Computed values

At the r2SCAN+U+rVV10 level, TlAgFeCl5 in C2/c shows a centre of gravity of the occupied Fe 3d states with respect to the top of the valence band of -6.68 eV, an occupation n_3p per Cl atom of 5.5 and a centre of gravity of the occupied Cl 3p states with respect to the top of the valence band of -3.10 eV.

According to r2SCAN, the calcium copper tin sulfide CaCu2SnS4 in I-42m, #121 has a centre of gravity of the occupied S 3p states with respect to the top of the valence band of -3.60 eV.

At the r2SCAN+rVV10 level, the chromium tin sulfide CrSnS3 in R-3, #148 shows a centre of gravity of the occupied S 3p states with respect to the top of the valence band of -3.25 eV.

According to r2SCAN, the lanthanum nickel gallium sulfide La3NiGaS7 in P6_3, #173 has a centre of gravity of the occupied Ga 4s states with respect to the top of the valence band of -7.63 eV, an occupation n_4p per Ga atom of 1.7, an occupation n_3p per S atom of 4.7 and a centre of gravity of the occupied S 3p states with respect to the top of the valence band of -2.12 eV.

According to r2SCAN+rVV10, KCe2CuSe4 in Cmcm has a centre of gravity of the occupied Cu 3d states with respect to the top of the valence band of -2.35 eV, an occupation n_4p per Se atom of 4.7 and a centre of gravity of the occupied Se 4p states with respect to the top of the valence band of -3.08 eV.

At the r2SCAN+rVV10 level, the cesium indium iodide CsIn4I5 in C2/m, #12 shows a centre of gravity of the occupied I 5p states with respect to the top of the valence band of -2.37 eV.

According to r2SCAN, shandite Co3InSnS2 has a centre of gravity of the occupied Sn 5s states with respect to the top of the valence band of -7.61 eV, an occupation n_5p per Sn atom of 2.5, a centre of gravity of the occupied Sn 5p states with respect to the top of the valence band of -3.74 eV, an occupation n_3p per S atom of 4.5 and a centre of gravity of the occupied S 3p states with respect to the top of the valence band of -4.79 eV.

According to r2SCAN+rVV10, the cesium strontium neptunium sulfide Cs2Sr2NpS6 in C2/m, #12 has a centre of gravity of the occupied S 3p states with respect to the top of the valence band of -1.29 eV.

According to r2SCAN+rVV10, MgGeTe2 in R-3m, #166 has a centre of gravity of the occupied Te 5p states with respect to the top of the valence band of -2.80 eV.

According to r2SCAN+rVV10, the barium bismuth selenide BaBiSe3 in P2_12_12_1, #19 has a centre of gravity of the occupied Se 4p states with respect to the top of the valence band of -2.05 eV.

At the r2SCAN level, ZnAlPS in R3m, #160 shows a centre of gravity of the occupied S 3p states with respect to the top of the valence band of -3.15 eV.

According to r2SCAN+rVV10, Lu2GeI2 in R-3m, #166 has a centre of gravity of the occupied Ge 4p states with respect to the top of the valence band of -1.47 eV, an occupation n_5p per I atom of 5.2 and a centre of gravity of the occupied I 5p states with respect to the top of the valence band of -3.69 eV.